Calculated properties

Crystal	Case	Functional	Remark	Result
amorphous Si<sub>3</sub>N<sub>4</sub> with surface densities of 4.3 NH<sub>2</sub> and 4.3 NH per nm²	reaction N-H* + HfCpCl3 → N-Hf(C5H5)Cl2* + HCl (HfCpCl3 = trichloro(cyclopentadienyl)hafnium), A = 1.16 nm² per cell	ωB97M-V//r²SCAN+rVV10	not checked against measurements; its edge-sharing tetrahedra may be unusually reactive; one patch of a glass that a learned potential made; the adsorbed by-product has given its proton to another atom; the slab has a lower form	reaction energy from the separated reactants to the adsorbed products -1.04 eV; by-product desorption energy 0.63 eV
H transfer to the surface, AlH<sub>2</sub>(N(CH<sub>3</sub>)<sub>3</sub>)* → AlH(N(CH<sub>3</sub>)<sub>3</sub>)* + H*, on W(110)	-	rev-vdW-DF2	this method puts whole depositions too far uphill	energy of reaction with all species adsorbed separately -0.17 eV
amorphous SiO<sub>2</sub> with 4.1×10¹⁴ OH/cm²	reaction O-[C4H12NSi]* + HfCp2Cl2 → O-Hf(C5H5)2Cl* + [C4H12NSi]Cl (HfCp2Cl2 = dichlorobis(cyclopentadienyl)hafnium) at a full inhibitor layer of bis(dimethylamino)dimethylsilane (bound by SiMe2(NMe2)2 + H* → SiC4H12N* + C2H7N; 2.1 per nm²), less one molecule per cell,, A = 1.45 nm² per cell	ωB97M-V//r²SCAN+rVV10	not checked against measurements; one patch of a glass that a learned potential made; the reference layer relaxed to a lower form; the slab has a lower form	reaction energy from the separated reactants to the adsorbed products -0.13 eV; reaction energy from the separated reactants to the separated products 0.14 eV
clean Cu(111) surface	reaction SiH(NMe2)3 → Si(NMe2)3* + H* (SiH(NMe2)3 = tris(dimethylamino)silane), A = 0.88 nm² per cell	r²SCAN+rVV10	not checked against measurements	reaction energy to the adsorbed products relative to the separated reactants (annealed surface) -1.59 eV
F* + Si<sub>2</sub>H<sub>6</sub>* → HF* + SiH<sub>3</sub>SiH<sub>2</sub>* on Si-terminated TaSi<sub>2</sub>(10-12)	-	r²SCAN+rVV10//rev-vdW-DF2	not checked against measurements; an adsorbate has partly split	energy of reaction with all species adsorbed separately 0.94 eV
SiCl<sub>3</sub>N(C(CH<sub>3</sub>)(NCH<sub>3</sub>))(CH<sub>3</sub>)* → Me-amd* + SiCl<sub>3</sub>* on Si-terminated IrSi(011) (b < a < c)	Me-amd: N,N'-dimethylacetamidinate	RPBE//rev-vdW-DF2	not checked against measurements; a lower, chelated state may have been missed	energy of reaction with all species adsorbed separately -1.56 eV
reaction Cu(dmap)* → Cu* + dmap* on Al-terminated θ-CuAl2(001)	dmap: 1-dimethylamino-2-propoxide	r²SCAN+rVV10//rev-vdW-DF2	this method puts whole depositions too far uphill; the surface itself rearranges	energy of reaction with all species adsorbed separately -0.23 eV
organosilicate glass (SiCOH) with one methyl group to each Si (modelled as Si22C22O33H66)	reaction Si-O + H2O → Si-OH + H-O of one molecule with one Si-O bond, at one 1.65 Å bond picked for a low transition state and for a low product, with the attacked Si bonded to 3 O and 1 C, and the leaving O to 2 Si at an angle of 128° to the bond	rev-vdW-DF2 on r²SCAN+rVV10 geometries	the same calculation in r2SCAN+rVV10 missed its lab check on reaction energies; the glass is a bond-switching model	reaction energy ΔE referenced to the isolated molecule and the bare glass, negative if favorable -0.56 eV
reaction Ru(acac)(CO)2* → Ru(acac)(CO)* + CO* on Ru(10-11)	acac: acetylacetonate	optB88-vdW//rev-vdW-DF2	this method puts whole depositions too far uphill	energy of reaction with all species adsorbed separately -0.27 eV
dissociation of Al(N(CH<sub>3</sub>)<sub>2</sub>)F<sub>2</sub>* into AlF<sub>2</sub>* and N(CH<sub>3</sub>)<sub>2</sub>* on Al-terminated RuAl(100)	-	optB88-vdW//rev-vdW-DF2	this method puts whole depositions too far uphill	energy of reaction with all species adsorbed separately 1.02 eV
clean Mo(110) surface	reaction Mo(cht)(CO)3 → Mo(cht)(CO)2* + CO* (Mo(cht)(CO)3 = tricarbonyl(cycloheptatriene)molybdenum) at a full inhibitor layer of aniline (bound by aniline → C6H6N* + ½ H2; 2.6 per nm²), less one molecule per cell,, A = 1.54 nm² per cell	optB88-vdW//r²SCAN+rVV10	not checked against measurements	reaction energy from the separated reactants to the adsorbed products -3.40 eV
AlN(10-10) with NH<sub>2</sub> and H coadsorbed on all surface Al and N sites, respectively (one per site)	reaction N-AlMe(OiPr)* + N → N-Al(OiPr)(CH2)* + NH (hydrogen abstraction by a radical; following N-H* + AlMe2(OiPr) → N-AlMe(OiPr)* + CH4; the grafted Al is bonded to one N and one NH2 of the surface), in-plane supercell area of 0.93 nm²	RPBE//r²SCAN+rVV10	not checked against measurements	reaction energy from separated reactants to separated products 0.51 eV; reaction energy from isolated reactants to adsorbed products (before desorption) 0.54 eV; gaseous product desorption energy -0.03 eV
fragmentation of surface-bound Al(CH<sub>3</sub>CH(CH<sub>3</sub>)O)I into AlI and CH<sub>3</sub>CH(CH<sub>3</sub>)O adsorbates on the aluminum-terminated (110) facet of Al<sub>3</sub>Ti	-	optB88-vdW//rev-vdW-DF2	this method puts whole depositions too far uphill	energy of reaction with all species adsorbed separately 0.56 eV
surface reaction CHC(CH)CH(ad) → CHCCH(ad) + CH(ad) on Si-terminated MoSi<sub>2</sub>(10-11) (hexagonal phase)	-	RPBE//rev-vdW-DF2	not checked against measurements	energy of reaction with all species adsorbed separately -0.13 eV
CH<sub>3</sub>N(C)CHCN(C)CH<sub>3</sub>(ads) → CH<sub>3</sub>N(C)CHC(ads) + CH<sub>3</sub>NC(ads) on Co(0001)	-	optB88-vdW//rev-vdW-DF2	not checked against measurements	energy of reaction with all species adsorbed separately -0.20 eV
reaction Rh(acac)(CO)2* → Rh(CH3C(O)CHC(CH2)O)(CO)2* + H* on Si-terminated MnP-type RhSi(011) (axes b < a < c)	acac: acetylacetonate	r²SCAN+rVV10//rev-vdW-DF2	this method puts whole depositions too far uphill	energy of reaction with all species adsorbed separately -0.19 eV
Cu2O(100) with 5.6 bridging OH per nm² (a model of copper's native oxide), carrying the product of O-H* + Ru(PhEt)(Et-chd) → O-Ru(PhEt)(Et-chd·H)*	reaction Ru(PhEt)(Et-chd·H)* + H2 → RuH(PhEt)* + Et-chd·H2, 1.43 nm² cell	HSE06-D3(BJ)//r²SCAN+rVV10	not checked against measurements	reaction energy from the separated reactants to the separated products -0.88 eV
amorphous HfO2 with 6.7 OH per nm²	reaction [C4H10N]* + Hf(NMe2)4 → NMe2* + [C4H10N]Hf(NMe2)3 (Hf(NMe2)4 = tetrakis(dimethylamido)hafnium) at a full inhibitor layer of butylamine (bound by BuNH2 + OH* → C4H10N* + H2O; 4.2 per nm²), less one molecule per cell,, 1.19 nm² cell	r²SCAN+rVV10	not checked against measurements; one patch of a glass that a learned potential made	reaction energy from the separated reactants to the separated products 0.40 eV
a-SiCN:H with 39 at.% H (modeled as Si<sub>36</sub>N<sub>22</sub>C<sub>28</sub>H<sub>54</sub>)	reaction Si-N + HF → Si-F + H-N of one molecule with one Si-N bond, for one 1.76 Å Si–N bond chosen for a low-energy transition state, attacked Si bonded to 1 H, 1 N and 2 C, leaving N bonded to 3 Si at 106° and 117° to that bond	PBE0-D3(BJ) on r²SCAN+rVV10 geometries	the same calculation in r2SCAN+rVV10 missed its lab check on reaction energies; the glass is a bond-switching model	reaction energy ΔE referenced to the isolated molecule and the bare glass, negative if favorable -1.14 eV
the reaction Mo(NH)Cl* → MoCl* + NH* on Mo/N-terminated β-Mo2N(001)	-	r²SCAN+rVV10//rev-vdW-DF2	this method puts whole depositions too far uphill	energy of reaction with all species adsorbed separately 0.67 eV
In<sub>2</sub>O<sub>3</sub> (amorphous)	reaction In-O + HF → In-F + H-O of one molecule with one In-O bond, for one 2.3 Å bond chosen as representative, with 7 O around the In under attack and 4 In around the leaving O, at 99°, 107° and 121° to the bond	rev-vdW-DF2 on r²SCAN+rVV10 geometries	the same calculation in r2SCAN+rVV10 missed its lab check on reaction energies; a learned potential made the glass; other bonds change too; the search is unsure in glasses with a metal; the molecule falls apart with no barrier	reaction energy ΔE referenced to the isolated molecule and the bare glass, negative if favorable 0.28 eV
amorphous TiO<sub>2</sub> with 4.1×10¹⁴ OH/cm²	reaction O-[C3H9Si]* + MoCl5 → O-MoCl4* + [C3H9Si]Cl at a full inhibitor layer of (dimethylamino)trimethylsilane (bound by SiMe3(NMe2) + H* → SiC3H9* + C2H7N; 3.4 per nm²), A = 1.46 nm² per cell	r²SCAN+rVV10	not checked against measurements; a surface atom is drawn up, over an unknown barrier; one patch of a glass that a learned potential made; other bonds change too	reaction energy from the separated reactants to the adsorbed products -0.43 eV; reaction energy from the separated reactants to the separated products -0.49 eV
the reaction Ni(iPr-amd)2* → Ni(CH3CH(CH3)NC(CH2)NCH(CH3)CH3)(iPr-amd)* + H* on Si-terminated NiSi2(111)	iPr-amd: N,N'-diisopropylacetamidinate	optB88-vdW//rev-vdW-DF2	this method puts whole depositions too far uphill	energy of reaction with all species adsorbed separately -0.47 eV
decomposition of adsorbed SiH<sub>4</sub> to adsorbed SiH<sub>3</sub> and adsorbed H on silicon-terminated C54 TiSi<sub>2</sub>(111) with 10.3 preadsorbed chlorine atoms per square nanometer	in-plane cell area 1.36 nm²	r²SCAN+rVV10//rev-vdW-DF2	not checked against measurements; the surface itself rearranges; the layer rearranges into a lower form than its reference; an adsorbed state may be short-lived; the layer has a lower arrangement that the search missed; may include a further rebuilding of the surface	energy of reaction with all species adsorbed separately 0.11 eV
Zr<sub>2</sub>Al<sub>2</sub>O<sub>7</sub> (amorphous)	reaction Zr-O + HF → Zr-F + H-O of one molecule with one Zr-O bond, one representative site: d(Zr–O) = 2.38 Å, attacked Zr neighbors 7 O, leaving O neighbors 1 Al + 3 Zr, ∠Zr–O–X = 87°, 90°, 129° from this bond	PBE0-D3(BJ) on r²SCAN+rVV10 geometries	the same calculation in r2SCAN+rVV10 missed its lab check on reaction energies; a learned potential made the glass; other bonds change too; the search is unsure in glasses with a metal; the molecule splits at another bond first	reaction energy ΔE referenced to the isolated molecule and the bare glass, negative if favorable 0.05 eV
amorphous Ta<sub>2</sub>O<sub>5</sub> with 4.7×10¹⁴ OH/cm²	reaction MoCl5 → MoCl4* + Cl* at a full inhibitor layer of acetylacetone (enol) (bound by Hacac + OH* → C5H7O2* + H2O; 3.1 per nm²), less one molecule per cell,, A = 1.27 nm² per cell	HSE06-D3(BJ)//r²SCAN+rVV10	not checked against measurements; a product has no bond to the surface, and might desorb; one patch of a glass that a learned potential made; other bonds change too; the reference layer relaxed to a lower form; the slab has a lower form	reaction energy from the separated reactants to the adsorbed products -2.39 eV
reaction chain-C6* → CCCC* + C2* on Ni-terminated δ-Ni2Si(100) (axes b < a < c)	chain-C6: a chain of bare carbon atoms	r²SCAN+rVV10//rev-vdW-DF2	not checked against measurements	energy of reaction with all species adsorbed separately 0.25 eV
the reaction C6H6* → cyclo[CCHCHCHCHCH]* + H* on Ir(111)	-	optB88-vdW//rev-vdW-DF2	not checked against measurements	energy of reaction with all species adsorbed separately 0.62 eV
Y<sub>2</sub>Si<sub>2</sub>O<sub>7</sub> (amorphous)	reaction Y-O + H2O → Y-OH + H-O of one molecule with one Y-O bond, a single bond of length 2.39 Å selected for low TS energy, target Y bound to 8 O, departing O bound to 1 Si plus 2 Y at 92° and 112° from the bond	r²SCAN+rVV10	this method missed its lab check on reaction energies; a learned potential made the glass; other bonds change too; the search is unsure in glasses with a metal; the molecule falls apart with no barrier	reaction energy ΔE referenced to the isolated molecule and the bare glass, negative if favorable -1.38 eV
otherwise bare Ge(001)-(2×1)	reaction GeH2* → GeH* + H* (decomposition of an adsorbed fragment; the group's H moves to a surface Ge atom that is two bonds from its site) bridging the two atoms of one dimer (Ge and Ge), A = 2.56 nm² per surface cell	r²SCAN+rVV10	not checked against measurements	E<sub>rxn</sub> -0.12 eV
surface dissociation step CHNH* + * → CNH* + H* on Co/Si-terminated CoSi<sub>2</sub>(110)	-	optB88-vdW//rev-vdW-DF2	not checked against measurements	energy of reaction with all species adsorbed separately 0.87 eV
Si(100)-(2×1):Cl with one Cl on each dimer atom	etch step (*Si)GeCl3 + Cl(g) → *Si• + GeCl4(g) (Cl• breaking the last Ge-Si back bond, from the Ge side; once the site has reacted with 2 Cl2; Ge in place of the reacting Si atom), surface area of 1.18 nm² per cell	HSE06-D3(BJ)//r²SCAN+rVV10	not checked against measurements; includes the strain of a crowded layer; its electronic state is in doubt; without the halogen atom's spin-orbit coupling	reaction energy from the separated reactants to the adsorbed products, before desorption -3.95 eV